DFT results

compound, symmetry, case, theory, remark, result
Zr2Al, I4/mcm, "averaged over orientations, single crystal with fully diffuse surfaces", PBEsol + a Boltzmann size-effect model, not checked against measurements; its bulk resistivity comes from a calculation that missed its lab check, "ρ_film (5 nm, 295 K) 65.0 uOhm cm; ρ_film (10 nm, 295 K) 58.3 uOhm cm; ρ_film (20 nm, 295 K) 55.1 uOhm cm; ρ_film (50 nm, 295 K) 53.4 uOhm cm"
niobium tin carbide MAX phase, P63/mmc, "no grain boundaries, completely diffuse surface scattering, orientation average", r2SCAN+SOC + a Boltzmann size-effect model, not checked against measurements; its bulk resistivity comes from a calculation that missed its lab check, "ρ_film (5 nm, 295 K) 33.3 uOhm cm; ρ_film (10 nm, 295 K) 26.8 uOhm cm; ρ_film (20 nm, 295 K) 23.4 uOhm cm; ρ_film (50 nm, 295 K) 21.5 uOhm cm"
D023 zirconium trialuminide, I4/mmm, "(111) top surface, current along [1-10], single crystal, fully diffuse surface scattering (p = 0), D0_23 structure", r2SCAN + a Boltzmann size-effect model, not checked against measurements; its bulk resistivity comes from a calculation that missed its lab check, "ρ_film (5 nm, 295 K) 20.8 uOhm cm; ρ_film (10 nm, 295 K) 15.5 uOhm cm; ρ_film (20 nm, 295 K) 12.2 uOhm cm"
Pd2Be, I4/mmm, "(101) top surface, current in that plane and perpendicular to [010], single crystal with fully diffuse surfaces", r2SCAN + a Boltzmann size-effect model, not checked against measurements; its bulk resistivity comes from a calculation that missed its lab check, "ρ_film (5 nm, 295 K) 13.6 uOhm cm; ρ_film (10 nm, 295 K) 9.52 uOhm cm; ρ_film (20 nm, 295 K) 7.16 uOhm cm"
hexagonal SnNi3, -, "single-crystalline, (10-11) top surface, in-plane current with I ⟂ [-12-10], specularity parameter p = 0 at all surfaces", r2SCAN + a Boltzmann size-effect model, not checked against measurements; its bulk resistivity comes from a calculation that missed its lab check, "ρ_film (5 nm, 295 K) 25.9 uOhm cm; ρ_film (10 nm, 295 K) 19.6 uOhm cm; ρ_film (20 nm, 295 K) 16.0 uOhm cm"
Ta2N, P-3m1, "(10-11) top surface, current in that plane and perpendicular to [-12-10], single crystal with fully diffuse surfaces", r2SCAN + a Boltzmann size-effect model, not checked against measurements; its bulk resistivity comes from a calculation that missed its lab check, "ρ_film (5 nm, 295 K) 21.8 uOhm cm; ρ_film (10 nm, 295 K) 18.3 uOhm cm; ρ_film (20 nm, 295 K) 16.5 uOhm cm"
NiAs-type SnCu, P63/mmc, "single-crystalline, (10-10) top surface, in-plane current with I ⟂ [-12-10], specularity parameter p = 0 at all surfaces", r2SCAN + a Boltzmann size-effect model, not checked against measurements; its bulk resistivity comes from a calculation that missed its lab check, "ρ_film (5 nm, 295 K) 16.3 uOhm cm; ρ_film (10 nm, 295 K) 12.1 uOhm cm; ρ_film (20 nm, 295 K) 9.56 uOhm cm"
Pd5MgP, P4/mmm, "single-crystalline, (111) top surface, in-plane current with I ⟂ [1-10], specularity parameter p = 0 at all surfaces", r2SCAN + a Boltzmann size-effect model, not checked against measurements; its bulk resistivity comes from a calculation that missed its lab check, "ρ_film (5 nm, 295 K) 25.0 uOhm cm; ρ_film (10 nm, 295 K) 17.2 uOhm cm; ρ_film (20 nm, 295 K) 13.1 uOhm cm"
RhNb, Pmma, "monocrystalline with (100) top facet, current flow along [010], zero surface specularity", PBEsol + a Boltzmann size-effect model, not checked against measurements; its bulk resistivity comes from a calculation that missed its lab check; the lattice has imaginary phonons at 295 K in one or more functionals, "ρ_film (5 nm, 295 K) 35.8 uOhm cm; ρ_film (10 nm, 295 K) 33.5 uOhm cm; ρ_film (20 nm, 295 K) 32.4 uOhm cm"
Al3Ru2, I4/mmm, "single-crystalline, (110) top surface, in-plane current with I ⟂ [1-10], specularity parameter p = 0 at all surfaces", r2SCAN + a Boltzmann size-effect model, not checked against measurements; its bulk resistivity comes from a calculation that missed its lab check, "ρ_film (5 nm, 295 K) 55.7 uOhm cm; ρ_film (10 nm, 295 K) 39.5 uOhm cm; ρ_film (20 nm, 295 K) 30.3 uOhm cm"
alpha-moly disilicide, -, "monocrystalline with (111) top facet, current flow along [1-10], zero surface specularity", r2SCAN + a Boltzmann size-effect model, not checked against measurements; its bulk resistivity comes from a calculation that missed its lab check, "ρ_film (5 nm, 295 K) 69.6 uOhm cm; ρ_film (10 nm, 295 K) 46.3 uOhm cm; ρ_film (20 nm, 295 K) 33.0 uOhm cm"
CrB-type scandium monosilicide, Cmcm, "monocrystalline with (101) top facet, current flow along [10-1], zero surface specularity", r2SCAN + a Boltzmann size-effect model, not checked against measurements; its bulk resistivity comes from a calculation that missed its lab check, "ρ_film (5 nm, 295 K) 59.1 uOhm cm; ρ_film (10 nm, 295 K) 45.2 uOhm cm; ρ_film (20 nm, 295 K) 37.5 uOhm cm"
InCu4Ca, F-43m, "no grain boundaries, completely diffuse surface scattering, orientation average", r2SCAN+SOC + a Boltzmann size-effect model, not checked against measurements; its bulk resistivity comes from a calculation that missed its lab check, "ρ_film (5 nm, 295 K) 26.8 uOhm cm; ρ_film (10 nm, 295 K) 20.7 uOhm cm; ρ_film (20 nm, 295 K) 17.5 uOhm cm; ρ_film (50 nm, 295 K) 15.6 uOhm cm"
β-Pd3Mg, -, "monocrystalline with (110) top facet, current flow along [001], zero surface specularity", r2SCAN + a Boltzmann size-effect model, not checked against measurements; its bulk resistivity comes from a calculation that missed its lab check, "ρ_film (5 nm, 295 K) 18.7 uOhm cm; ρ_film (10 nm, 295 K) 13.8 uOhm cm; ρ_film (20 nm, 295 K) 11.0 uOhm cm"
D022 Ga3Hf, -, "no grain boundaries, completely diffuse surface scattering, orientation average", r2SCAN + a Boltzmann size-effect model, not checked against measurements; its bulk resistivity comes from a calculation that missed its lab check, "ρ_film (5 nm, 295 K) 25.3 uOhm cm; ρ_film (10 nm, 295 K) 18.6 uOhm cm; ρ_film (20 nm, 295 K) 15.0 uOhm cm; ρ_film (50 nm, 295 K) 12.8 uOhm cm"
CrB-type molybdenum monoboride, -, "no grain boundaries, completely diffuse surface scattering, orientation average", PBEsol + a Boltzmann size-effect model, not checked against measurements; its bulk resistivity comes from a calculation that missed its lab check, "ρ_film (5 nm, 295 K) 19.9 uOhm cm; ρ_film (10 nm, 295 K) 16.2 uOhm cm; ρ_film (20 nm, 295 K) 14.3 uOhm cm; ρ_film (50 nm, 295 K) 13.2 uOhm cm"
C40 vanadium disilicide, -, "monocrystalline with (10-10) top facet, current flow along [-12-10], zero surface specularity", r2SCAN + a Boltzmann size-effect model, not checked against measurements; its bulk resistivity comes from a calculation that missed its lab check, "ρ_film (5 nm, 295 K) 85.5 uOhm cm; ρ_film (10 nm, 295 K) 77.3 uOhm cm; ρ_film (20 nm, 295 K) 73.2 uOhm cm"
Li2PtGa, F-43m, "averaged over orientations, single crystal with fully diffuse surfaces", r2SCAN+SOC + a Boltzmann size-effect model, not checked against measurements; its bulk resistivity comes from a calculation that missed its lab check, "ρ_film (5 nm, 295 K) 17.4 uOhm cm; ρ_film (10 nm, 295 K) 13.3 uOhm cm; ρ_film (20 nm, 295 K) 11.1 uOhm cm; ρ_film (50 nm, 295 K) 9.78 uOhm cm"
L12 Cu3Pd, Pm-3m, "monocrystalline with (001) top facet, current flow along [100], zero surface specularity", r2SCAN + a Boltzmann size-effect model, not checked against measurements; its bulk resistivity comes from a calculation that missed its lab check, "ρ_film (5 nm, 295 K) 7.95 uOhm cm; ρ_film (10 nm, 295 K) 5.79 uOhm cm; ρ_film (20 nm, 295 K) 4.42 uOhm cm"
Ni2HfSi2, I4/mmm, "monocrystalline with (101) top facet, current flow along [010], zero surface specularity", r2SCAN + a Boltzmann size-effect model, not checked against measurements; its bulk resistivity comes from a calculation that missed its lab check, "ρ_film (5 nm, 295 K) 30.2 uOhm cm; ρ_film (10 nm, 295 K) 22.5 uOhm cm; ρ_film (20 nm, 295 K) 18.6 uOhm cm"
L12-ordered Au3Cu, -, "single-crystalline, (001) top surface, in-plane current with I ⟂ [100], specularity parameter p = 0 at all surfaces", r2SCAN + a Boltzmann size-effect model, not checked against measurements; its bulk resistivity comes from a calculation that missed its lab check, "ρ_film (5 nm, 295 K) 13.1 uOhm cm; ρ_film (10 nm, 295 K) 9.60 uOhm cm; ρ_film (20 nm, 295 K) 7.40 uOhm cm"
B19 RhMo, -, "monocrystalline with (100) top facet, current flow along [010], zero surface specularity", PBEsol + a Boltzmann size-effect model, not checked against measurements; its bulk resistivity comes from a calculation that missed its lab check; the lattice has imaginary phonons at 295 K in one or more functionals, "ρ_film (5 nm, 295 K) 13.1 uOhm cm; ρ_film (10 nm, 295 K) 11.4 uOhm cm; ρ_film (20 nm, 295 K) 10.5 uOhm cm"
Ir3V, Pm-3m, "monocrystalline with (001) top facet, current flow along [100], zero surface specularity", r2SCAN + a Boltzmann size-effect model, not checked against measurements; its bulk resistivity comes from a calculation that missed its lab check, "ρ_film (5 nm, 295 K) 22.4 uOhm cm; ρ_film (10 nm, 295 K) 16.7 uOhm cm; ρ_film (20 nm, 295 K) 13.6 uOhm cm"
InPd3, Pm-3m, "no grain boundaries, completely diffuse surface scattering, orientation average", r2SCAN + a Boltzmann size-effect model, not checked against measurements; its bulk resistivity comes from a calculation that missed its lab check, "ρ_film (5 nm, 295 K) 20.4 uOhm cm; ρ_film (10 nm, 295 K) 15.5 uOhm cm; ρ_film (20 nm, 295 K) 12.7 uOhm cm; ρ_film (50 nm, 295 K) 11.0 uOhm cm"